Computed values

compound, case, functional, remark, ΔE relative to the polar phase [meV per 5-atom cell]
α-In2Se3-type monolayer of Ga2SeTe2 (Te-Ga-Se-Ga-Te from the bottom), "in a form that is polar, but stacked as AbBaC, on the polar form's lattice", r²SCAN+rVV10, "not checked against measurements; the gap closes away from the polar form, so it's sensitive to the k-mesh; the polar form has no barrier to reversal", 20.40
α-In2Se3-type monolayer of In2Se2Te (Se-In-Te-In-Se from the bottom), "in a form that is polar, but stacked as AbBaC, on the polar form's lattice", DFT-LDA, "not checked against measurements; rough, as the gap is nearly or fully closed; the gap closes away from the polar form, so it's sensitive to the k-mesh", 7.62
an α-In2Se3-type monolayer of Ga2SSe2 (Se-Ga-S-Ga-Se from the bottom), "in a form that is polar, but stacked as AbBaC, on the polar form's lattice", r²SCAN+rVV10, not checked against measurements, 12.23
monolayer In2Te3 in the α-In2Se3 structure, "in a form that is polar, but stacked as AbBaC, on the polar form's lattice", r²SCAN+rVV10, not checked against measurements, 11.12
AlGaSe3 quintuple layer of α-In2Se3 type (Se-Ga-Se-Al-Se from the top), "reversed polarity, variable cell, referenced to the polar form with the fourfold metal below", r2SCAN meta-GGA, not checked against measurements, -335.36
α-In2Se3-prototype monolayer AlInS2Se (top to bottom S-In-Se-Al-S), "polar AbBaC form in the polar form's cell, polar form meaning the one with the fourfold metal on the bottom side", r²SCAN+rVV10, not checked against measurements, -12.44
α-In2Se3-prototype monolayer GaInSe2Te (top to bottom Se-In-Te-Ga-Se), "the polar form is the one with its fourfold metal below, lowest form kept from a search in a 1×1 cell, on the polar form's lattice, space group P3m1", r²SCAN+rVV10, "not checked against measurements; rough, as the gap is nearly or fully closed; the gap closes away from the polar form, so it's sensitive to the k-mesh; only roughly relaxed, and may have returned to the polar or another known form", -3.00
"α-In2Se3-type monolayer Ga2Se2Te (Se-Ga-Se-Ga-Te, bottom to top)", "reversed state with the fourfold cation uppermost, in-plane lattice held at the polar value, polar state having the fourfold cation beneath", DFT (PBEsol), "not checked against measurements; the gap closes away from the polar form, so it's sensitive to the k-mesh", 28.30
AlInSe3 quintuple layer of α-In2Se3 type (Se-In-Se-Al-Se from the top), "reference: polar form with bottom tetrahedral metal, AbCaB configuration with both cations octahedral and the middle anion centred, at its own equilibrium lattice constant", r²SCAN+rVV10, not checked against measurements, 248.80
monolayer Ga2Te3 in the α-In2Se3 structure, "in a form with both metals fourfold, on the polar form's lattice", r2SCAN meta-GGA, "not checked against measurements; the gap closes away from the polar form, so it's sensitive to the k-mesh; the polar form is unstable", -133.99